First-principles data

formula	space group	case	functional	remark	result
quartz (SiO2)	P3221	complex formed by a substitutional boron impurity at the silicon site and a sodium interstitial defect, charge -1, spin 1/2, about C1 symmetry, nucleus: Na with 6 O at 2.14 to 2.49 Å, part of the defect, 3.02 Å from the atom with the most spin	HSE06	this charge is never the stable one	²³Na quadrupolar coupling constant C_Q -5.49 MHz; EFG asymmetry parameter η 0.45; N↑ − N↓ in the atom's Voronoi cell 0.003 electrons; site-projected net spin of s character (PAW sphere) 0.001 electrons
hydroxylated monoclinic HfO2(-111), with 2.3 terminal OH and 2.3 bridging OH per nm²	-	band of the Si-O stretch of O bonded to Hf and Si (one mode per cell) at the reacting site after the step O-H* + Si2Cl6 → O-Si(SiCl3)Cl2* + HCl (SiCl3 = trichlorosilyl), 1.3 nm² cell	r2SCAN+rVV10	the product may have lower forms	mean length of the bonds involved in the stretch 1.641 Å; Cartesian IFC between the bonded atoms in the bond direction 23.5 eV/Å²
Si3Ge (P-4m2) with Zn on 6.25% of the Ge sites (7.5×10²⁰ cm⁻³)	-	ordered alloy, periodic array of neutral dopants, at the undoped r2SCAN lattice, no spin-orbit coupling	r2SCAN	the same calculation in HSE06 missed its lab check	m_opt,c of the pristine host under rigid-band hole doping to the same carrier concentration 0.374 m0; optical effective mass perpendicular to the c axis of the undoped host in the rigid-band approximation at the same hole concentration 0.373 m0
monoclinic ZrO2	P21/c	Sr on Zr's site next to Ti on Zr's site, in its lowest form at each charge	HSE06	the pair may not be bound; the supercell may bias an open shell's anisotropy; not checked against measurements	minimum eigenvalue of the elastic dipole tensor P(q = -3), electron chemical potential at the VBM (positive for a defect that expands the host) 8.7 eV; intermediate principal double-force moment of the defect (elastic dipole, positive = expansive), charge -3, Fermi level at the top of the valence band 12.4 eV; highest elastic dipole principal value for the defect with charge -3, Fermi level at the top of the valence band (expansion positive) 29.8 eV
a free-standing (001) film of 6 cation layers cut from monoclinic (P21/c) ZrO2	-	2×1 cell, bare, doped with 1 Ti for Zr per 54 Å² cell, dopants in the middle layers	one-shot HSE06 on r2SCAN+rVV10 orbitals and geometries	not checked against measurements	E_sol vs. TiO2 (rutile, consumed) and ZrO2 (monoclinic, released) 0.295 eV per Ti
indium gallium oxide (amorphous, 3 In per 1 Ga)	-	In atom (bonded to 6 O; 3.28 Å from the defect) at interstitial H (charge -1; as a hydroxyl; nearest metals Ga at 2.3 Å, Ga at 2.4 Å, In at 2.8 Å, In at 3.0 Å and In at 3.1 Å)	r2SCAN	such values missed their lab check, which had only other elements; a learned potential made the glass; it may ionize in a larger cell; metals trap two of the electrons, and in HSE06 such forms are almost never as stable as charge +1	C_Q (e²qQ/h) of ¹¹⁵In -222 MHz; EFG asymmetry parameter η 0.87
Ti2AlN	P63/mmc	beryllium interstitial defect	r2SCAN	not checked against measurements	dissolution energy of Be, referenced to bulk Be 1.03 eV
a-InGaZnO (In:Ga:Zn = 2:3:1)	-	Ga atom (bonded to 4 O at 1.81 to 1.87 Å), pristine structure from quench run 8	HSE06 on r2SCAN geometries	such values missed their lab check; a learned potential made the glass	C_Q(⁷¹Ga) -11.5 MHz
amorphous InGaZnO4 with 6.9 OH per nm²	-	surface O atom (bonded to Ga, and to Ti of the adsorbate; 0.5 Å below the adsorbate-free surface's top heavy atom) beside the adsorbed product of the step O-Ti(OiPr)3* + H2O → O-Ti(OH)(OiPr)2* + iPrOH (earlier: Ti(OiPr)4 binds at O-H and loses OiPr as iPrOH), coverage 0.86 per nm²	r2SCAN on r2SCAN+rVV10 geometries	one small patch, and a learned potential made the glass; the surface is metastable, as it has a lower form; the product may have lower forms	O Bader charge (ground state) -1.16 e; final-state Bader charge of O, including the core-hole charge -0.72 e
atomic I adsorbed on Si-terminated CoSi2(111) precovered with 3.4 acac per nm²	-	1.49 nm² cell, acac: acetylacetonate	rev-vdW-DF2	the surface itself rearranges; the layer has a lower arrangement that the search missed	net adsorbate charge (Bader partitioning of the electron density) -0.49 e; adsorption-induced work function shift Δφ -0.13 eV; highest-frequency harmonic mode of the adsorbate 87 cm^-1
one HF molecule on free-standing graphene with a 16-atom hole (four rings, fused as in pyrene) whose 10 rim atoms are replaced by O	-	-	r2SCAN+rVV10	r2SCAN+rVV10 missed its lab check on the few such cases measured	ΔE_ads in the physisorption well (negative when bound) -0.219 eV
Ga-site-doped GaSb (F-43m) with 5.5×10²⁰ Ge atoms per cm³ (3.12% of that sublattice)	-	ordered doping with neutral centers, lattice parameters constrained to undoped r2SCAN+rVV10 values, excluding spin-orbit coupling	LAK on r2SCAN geometries	not checked against measurements; the sampled k-points may miss some valleys	E_F − E_C (undoped host with the same number of electrons in jellium) 0.462 eV